First-principles data

CrMo7N8 (Pmm2, no. 25), biaxially strained by -1.2% in the (001) plane / PBEsol / mean density of states in a window of roughly ±0.4 eV centred on E_F 0.453 states/eV per atom / strain energy 7.331 meV/atom / half-trace of the in-plane stress tensor (compression negative) -10.13 GPa
CdY (Pm-3m, no. 221) / LDA / mean density of states in a window of roughly ±0.2 eV centred on E_F 1.213 states/eV per atom / average Fermi velocity 2.788 10⁵ m/s
Al3C6Zr4 (P63/mmc, no. 194), -1% uniaxial deformation along [11-20] / PBEsol / volume per atom 12.1 Å³ per atom
VHfF7 (P21) / r2SCAN / maximum spin magnetic moment on a single atom 1.870 Bohr magnetons
V3CN2 (C2/m) / PBEsol / volume per atom 8.5 Å³ per atom
ordered Hf0.5Zr0.5O2 (P-4m2, no. 115), +2.4% uniaxial deformation along [001] / GW (G0W0@PBE) / calculated minimum direct energy gap 6.060 eV
Na (I4/mmm, no. 139) / r2SCAN / single-crystal elastic constant C44 5.56 GPa
N5Nb3Zr2 (R-3m, no. 166), at 4.5 GPa / r2SCAN / relative volume change -1.457 %